Calculated properties

BEEF-vdW on rescaled rev-vdW-DF2 geometries predicts that interstitial O in the Pd(111) subsurface (most favorable subsurface site in the 2.15–4.3 Å depth range for the most weakly adsorbed atom at a coverage of 15.1 O atoms per nm² (9 per supercell), the rest left on the surface) (remark: the same calculation in rev-vdW-DF2 missed its lab check on pure metals; metastable, as a structure with a displaced host atom lies over 1 eV lower; reference state: metastable, as a structure with a displaced host atom lies over 1 eV lower) has an energy referenced to oxygen adsorbed on the surface of -0.61 eV.
harmonic transition-state theory on r2SCAN+rVV10//rev-vdW-DF2 predicts that CH3C(CH2)CH3* → CH3C(CH)CH3* + H* on D0₂₃-ZrAl3(110), Al-terminated (remark: the same calculation in rev-vdW-DF2 missed its lab check on barriers) has a log10 k_fwd (s⁻¹) at 200 °C of -0.3, a log10 k_fwd (s⁻¹) at 300 °C of 2.0, a log10 k_fwd (s⁻¹) at 400 °C of 3.7, a log10 of the reverse rate constant in s⁻¹ at 300 °C, per site at unit coverages of -0.3 and a log10 of the reaction probability per incident gas molecule at 300 °C of -8.1.
r2SCAN with semicore states predicts that an O atom (bonded to 4 Zn at 1.86 to 2.06 Å) in amorphous Ga-Zn-O with Ga:Zn = 1:5 (no defects, quench #4) (remark: such values missed their lab check; a learned potential made the glass) has a ¹⁷O NMR quadrupolar coupling parameter C_Q of 2.12 MHz.
r2SCAN+rVV10 predicts that B3-type GaN with cation-site occupancies of 16.7% Ca and 8.33% Nb (zero external stress, random alloy modelled by one Ga36Ca8Nb4N48 SQS) has a unit-cell volume per cation site of 24.97 Å³.
LAK on r2SCAN geometries predicts that an O atom (bonded to 1 In and 3 Zn; 2.83 Å from the defect) at an O vacancy holding one H (charge +1; as H on metal; the missing O was bonded to 2 In and 2 Zn; nearest metals Zn at 1.9 Å, Zn at 2.2 Å, In at 2.4 Å, In at 2.4 Å and Zn at 3.1 Å) in amorphous In-Zn-O with In:Zn = 1:3 (remark: such values missed their lab check; a learned potential made the glass) has a ¹⁷O NMR quadrupolar coupling parameter C_Q of 1.62 MHz.
r2SCAN+rVV10 with PBEsol's Born charges and ε∞ predicts that rock-salt MgO with 1 B in place of Mg and 1 N in place of O in a 16 f.u. cell (lowest-energy ordering found, stress-free Cm structure, pseudocubic setting with a ≤ b ≤ c, clamped single-domain response at 0 K) (remark: this method missed its lab check; r2SCAN+rVV10 misses the rise in permittivity seen in real (Be,Mg)O films) has an average static dielectric constant of 9.85, a total (electronic + ionic) dielectric constant along a of 9.59, a b-axis static dielectric constant of 9.99 and a c-axis static dielectric constant of 9.99.
r2SCAN gives an O atom (bonded to 3 Ga; 3.28 Å from the defect) at an O vacancy (charge 0; the missing O was bonded to 3 Ga; nearest metals Ga at 1.4 Å, Ga at 1.8 Å, Ga at 2.2 Å, Ga at 2.8 Å and Ga at 3.0 Å) in amorphous form of Ga2O3 (remark: such values missed their lab check; a learned potential made the glass) a ¹⁷O NMR quadrupolar coupling parameter C_Q of 5.64 MHz and an asymmetry η_Q of the quadrupole coupling tensor of 0.13.
r2SCAN on HSE06 geometries gives N on O's site next to Si on Ge's site in rutile GeO2 in P42/mnm (charge 0, spin 1/2, about C2v symmetry, nucleus: N with 1 Si at 1.89 Å and 2 Ge at 1.93 Å, part of the defect and with the most spin) a ¹⁴N nuclear quadrupole coupling constant of 3.73 MHz and an atomic spin population (Voronoi partitioning) of 0.874 electrons.
r2SCAN+rVV10 predicts that the reaction O-Mn(C5H5)* + H2 → O-MnH* + CpH (co-reactant's ligand exchange; following O-H* + MnCp2 → O-Mn(C5H5)* + CpH; the grafted Mn is bonded to one O and one OH of the surface) on low-cristobalite SiO2(101) with 4.9 single silanol groups per square nanometre (1.63 nm² supercell) (remark: not checked against measurements; a second program differs on some of this step's energies; the reference surface isn't in its lowest form; the reference surface relaxed to a lower form) has a reaction energy after desorption of the gaseous product, relative to the separated reactants of 1.20 eV, an energy change from separated reactants to products still adsorbed on the surface of 0.41 eV and a desorption energy of the gaseous product of 0.78 eV.
HSE06 ΔSCF on r2SCAN geometries predicts that a Ga(Zr)-Ta(Zr) pair in monoclinic zirconium(IV) oxide (charge 0, atom: Ga with 6 O at 1.92 to 2.22 Å, part of the defect) (remark: such values missed their lab check, which had only other elements) has a Ga 2p binding energy minus that of gallium substituting for zirconium in charge state -1 of 0.15 eV.
HSE06 on r2SCAN geometries gives Zn2SnO4 (P4122) with Sb on 12.5% of the Sn sites (1.5×10²¹ cm⁻³) (periodic array of neutral dopants, at the undoped r2SCAN lattice, no spin-orbit coupling) (remark: not checked against measurements) a doping-induced valence band edge shift (aligned at the host cores) of -0.060 eV, a VBM spectral weight of 99 %, a fraction of the valence band edge state on antimony of 0.1 %, a CBM shift upon doping, with host-core alignment of -0.301 eV, an unfolded weight at the conduction band edge E_c of 98 % and a Sb contribution to the conduction band minimum of 6.2 %.
r2SCAN+rVV10 gives a 5-atom In cluster on the clean TiSi2 (C54) (001) surface (best structure from the search, no reaction with the substrate) (remark: this method missed its lab check; the thin slab distorts; the surface is metastable, as it has a lower form) a binding energy per atom relative to free atoms (positive = bound) of 2.83 eV.
HSE06 predicts that a Na(Mg)-Na(Mg) pair in MgO (magnesium monoxide) (charge 0, spin 1, about D2h symmetry, nucleus: Mg with 6 O at 2.03 to 2.12 Å, 2.05 Å from the atom with the most spin, mean of 4 alike) (remark: HSE06, which gave the structure, may spread the hole too far) has a ²⁵Mg nuclear quadrupole coupling constant of -2.52 MHz, an asymmetry of the EFG tensor of 0.76, an atomic spin population (Voronoi partitioning) of -0.004 electrons, a s-orbital spin population in the atom's PAW sphere of -0.002 electrons, a l = 1 component of the spin population in the atom's PAW sphere of -0.001 electrons and a N_d↑ − N_d↓ in the atom's PAW sphere of 0.001 electrons.
harmonic transition-state theory on RPBE//rev-vdW-DF2 predicts that the fragmentation of surface-bound HfCp(N(CH3)2)3 into Hf(N(CH3)2)3 and cyclopentadienyl adsorbates on the hafnium/nitrogen-terminated (100) facet of HfN (remark: a much lower path may exist; only an estimate, as no saddle converged) has a log10 of the reverse rate constant in s⁻¹ at 300 °C, per site at unit coverages of -9.1 and a log10 of the reaction probability per incident gas molecule at 300 °C of -23.5.
r2SCAN predicts that a Zn atom (bonded to 4 O; 3.66 Å from the defect) at an O vacancy with two H 3.6 and 3.9 Å away (charge +2; as one H on metal and a hydroxyl; the missing O was bonded to 1 In and 3 Zn; the metals nearest to the vacant site are Zn at 1.7 Å, Zn at 2.2 Å, Zn at 2.2 Å, In at 2.5 Å and Zn at 3.0 Å) in amorphous oxide with a metal composition of In:Ga:Zn = 2:1:3 (remark: not checked against measurements; a learned potential made the glass; without the cell's charged background, about 0.2 eV higher per unit of positive charge; with the core hole its sign may differ) has a Zn 1s BE shift (initial state only) vs. mean Zn BE of the defect-free film of 0.63 eV and a Zn 1s binding energy shift without final-state effects, relative to the same atom in the absence of the defect of -0.17 eV.
PBEsol on HSE06 geometries predicts that a Li(Al)-V(N) pair in AlN (aluminium nitride) (charge -2, spin 1/2, about Cs symmetry, nucleus: N with 4 Al at 1.86 to 1.94 Å, 4.79 Å from the atom with the most spin, mean of 2 alike) has an a_iso(¹⁴N) of 22.3 MHz, a ¹⁴N anisotropic hyperfine constant b (A∥ = a + 2b) of 1.76 MHz, a ¹⁴N nuclear quadrupole coupling constant of 0.15 MHz and an atomic spin population (Voronoi partitioning) of 0.047 electrons.
harmonic transition-state theory on rev-vdW-DF2 gives N(CH3)3 loss from AlH3(N(CH3)3)* to give AlH3* + N(CH3)3* on platinum (111) (remark: this method missed its lab check on barriers; the path may rise further; it probably has a faster way to split; only an estimate, as no saddle converged; further bonds break past the saddle) a log10 k_fwd (s⁻¹) at 200 °C of 8.7, a log10 k_fwd (s⁻¹) at 300 °C of 9.3, a log10 k_fwd (s⁻¹) at 400 °C of 9.8, a log10 of the reverse rate constant in s⁻¹ at 300 °C, per site at unit coverages of -15.5 and a log10 of the reaction probability per incident gas molecule at 300 °C of -2.0.
optB86b-vdW on r2SCAN geometries gives Be migration by the vacancy mechanism in HfB2 in P6/mmm (on Hf's site, paired with a vacancy of Hf) (remark: not checked against measurements; may not be converged with the cell's size) a solute–vacancy binding energy (positive = attractive) of 0.21 eV.
r2SCAN gives vacancy-assisted nickel migration in Al (aluminium) in Fm-3m, cubic (on the Al sublattice, in a pair with one Al vacancy) (remark: not checked against measurements) a migration energy for three-dimensional diffusion of 1.00 eV, a highest saddle-point energy for solute jumps, relative to the most stable solute–vacancy pair of 1.00 eV and a solute–vacancy binding energy (positive = attractive) of -0.02 eV.
HISS + one-dimensional multiphonon theory with HSE06 coupling gives C on O's site next to Sn on Hf's site in monoclinic HfO2 in P21/c (on the O site with 4 Hf neighbours at a mean 2.20 Å, net spin 1 μB at charge -1 and 0 μB at charge -2) (remark: one charge is never the lowest (negative U); such values missed their lab check badly, and real capture can be far faster) a σ_n (direct multiphonon, 300 K, q = -1) of 1.8e-24 cm².
r2SCAN gives an O atom (bonded to 2 In and 1 Zn; 2.68 Å from the defect) at an O vacancy holding two H (charge +2; as one H on metal and a hydroxyl; the missing O was bonded to 2 In and 2 Zn; nearest metals Zn at 1.9 Å, In at 2.1 Å, Zn at 2.6 Å, In at 3.0 Å and In at 3.6 Å) in amorphous In-Zn-O with In:Zn = 1:1 (remark: such values missed their lab check; a learned potential made the glass) a ¹⁷O NMR quadrupolar coupling parameter C_Q of 2.40 MHz and an asymmetry η_Q of the quadrupole coupling tensor of 0.41.
PBEsol on r2SCAN geometries predicts that vacancy-assisted bismuth migration in MoC (molybdenum monocarbide) in P-6m2, hexagonal (on the Mo sublattice, in a pair with one Mo vacancy) (remark: the same calculation in r2SCAN missed its lab check) has an E_a for diffusion at constant c_v of 2.38 eV.
r2SCAN gives Ga/La co-doped rocksalt AlN with 4.17% Ga and 4.17% La on the cation sites (zero external stress, random alloy modelled by one Al44Ga2La2N48 SQS) (remark: the same calculation in HSE06 missed its lab check) a computed bandgap energy (counting any defect levels) of 4.25 eV.
harmonic transition-state theory on r2SCAN+rVV10//rev-vdW-DF2 gives the surface step RhF6* + Al* → RhF5* + AlF* on an Rh(111) slab carrying 11.9 preadsorbed Al atoms per nm² (supercell area of 1.01 nm²) (remark: the same calculation in rev-vdW-DF2 missed its lab check on clean surfaces' barriers; it may split as it lands; the surface itself rearranges; the layer rearranges into a higher form than its reference, and a lower one may exist; the search may have missed a lower arrangement of the layer; the saddle is mainly another motion than the bond's breaking; the slab's lower magnetic state isn't used; may be too fast, as any rise to the separated fragments isn't counted; further bonds break past the saddle) a log10 of the forward rate constant in s⁻¹ at 200 °C, per site at unit coverages of 6.8, a log10 of the forward rate constant in s⁻¹ at 300 °C, per site at unit coverages of 7.8 and a log10 of the forward rate constant in s⁻¹ at 400 °C, per site at unit coverages of 8.5.
HSE06 gives an Al(Ti) center in rutile titanium(IV) oxide in P42/mnm, tetragonal (remark: not checked against measurements) an upper limit of the stable charge-state range of 1 e and a lowest charge state that is stable of -1 e.
transition-state theory on PBEsol with r2SCAN+rVV10's prefactor predicts that a single Co adatom on monolayer h-BN under 1.5% of biaxial tension (remark: the same calculation in r2SCAN+rVV10 missed its lab check on barriers; a closer site of lower spin may have been missed) has a single-path hopping rate in the most favorable direction at 25 °C of 6.2e+07 s⁻¹, a single-path hopping rate in the most favorable direction at 100 °C of 5.6e+08 s⁻¹, a single-path hopping rate in the most favorable direction at 250 °C of 6.9e+09 s⁻¹ and a single-path hopping rate in the most favorable direction at 400 °C of 2.7e+10 s⁻¹.
PBEsol predicts that the band of the symmetric C-H stretch of CH3 bonded to Si (3 modes per cell) at the reacting site after the step O-H* + SiMe3(NMe2) → O-SiMe3* + HNMe2 on amorphous InGaZnO4 with 6.9 OH per nm² (1.2 nm² cell) (remark: such values missed their lab check in r2SCAN+rVV10; one small patch, and a learned potential made the glass; the product may have lower forms) has an intensity-weighted band center in the harmonic approximation of 2921 1/cm.
r2SCAN gives a Cd(Al) center in magnesium aluminium oxide spinel a d_min(Cd–O), q = 0 of 2.12 Å and an off-center distance of the Cd dopant, charge state 0 of 0.00 Å.
HSE06 gives F on O's site in cubic La2O3 in Ia-3 a d_min(F–La), q = 0 of 2.52 Å and an off-center distance of the F dopant, charge state 0 of 0.09 Å.
DD-PBE0 on HSE06 geometries gives a Bi(Y) center in cubic yttrium sesquioxide (charge -3, spin 1/2, on the Y site with 6 O at a mean 2.28 Å, about C1 symmetry, nucleus: Bi with 2 O at 2.36 to 2.41 Å, part of the defect and with the most spin) (remark: this charge is never the stable one; the isotropic part lacks core polarization) an isotropic ²⁰⁹Bi hyperfine coupling a of -1364 MHz and an anisotropic ²⁰⁹Bi hyperfine constant b (A∥ = a + 2b) of 627 MHz.
RPBE on rescaled r2SCAN geometries predicts that Br migration by the interstitial mechanism in TaN in P-6m2 (at rest Br takes a site of N and pushes that atom out) (remark: not checked against measurements; the small cell strains the interstitial, raising its energy; the small cell strains the saddle, raising its energy; a lower path may have been missed; reaching this path from the most stable site may cost more) has a [001] migration barrier ΔE_mig without zero-point vibrational energy (ZPVE) of 4.85 eV and a migration energy E_m along [001] including r2SCAN ZPE of 4.83 eV.
a collision-limit estimate on ωB97M-V//PBE0-D3(BJ) predicts that the gas-phase reaction [ZnMeF]2 → 2 ZnMeF (remark: not checked against measurements) has a log10 of the upper limit to the high-pressure-limit rate constant (s⁻¹) at 200 °C of 4.1, a log10 of the upper limit to the high-pressure-limit rate constant (s⁻¹) at 300 °C of 6.4 and a log10 of the upper limit to the high-pressure-limit rate constant (s⁻¹) at 400 °C of 7.9.